DFT results

## ZrAsP (No. 129)
DFT-LDA results
formation energy: -1.02 eV/atom

## beryllium silicon nitride (No. 33)
r²SCAN results
electronic permittivity: 4.23
lowest optical vibration at Γ: 184 cm⁻¹
highest vibration at Γ, with the longitudinal shift: 1115 cm⁻¹

## beryllium gallium aluminum telluride (BeGaAlTe4) (No. 82)
r²SCAN+rVV10 results
magnetic moment: 0.00 μB/atom

## lithium magnesium chloride (LiMgCl3) (No. 162)
G0W0@r²SCAN results
calculated band gap by G0W0: 8.63 eV

## indium gallium sulfide (InGaS3) (No. 36), (010) facet
HSE06, with the vacuum from r²SCAN+rVV10 results
ionisation energy by HSE06 at the most stable face: 7.33 eV
electron affinity by HSE06: 4.56 eV

## Eu2(CN2)F2 (No. 164)
r²SCAN results
remark: the magnetic order is undecided
magnetic moment: 2.00 μB/atom

## intermetallic LaCuPb(10-13) (No. 194)
r²SCAN+rVV10 results
surface energy: 1.16 J/m2

## Cd2(SO3)(SO4) (No. 6)
G0W0 with spin-orbit coupling results
calculated band gap: 5.65 eV

## LaNiBC (No. 129)
r²SCAN results
density: 6.60 g/cm³
energy above competing phases: 59 meV/atom
cohesive energy: 5.99 eV/atom
states at Fermi level: 0.24 per eV per atom

## nickel platinum oxide (NiPtO4) (No. 13)
r²SCAN+rVV10 results
density: 8.29 g/cm³
cohesive energy: 4.48 eV/atom

## intermetallic SmPd2Au3 (No. 44)
r²SCAN results
volume: 18.7 Å³/atom

## calcium iridium gallium carbide (Ca2IrGaC6) (No. 160)
r²SCAN results
magnetic moment: 0.00 μB/atom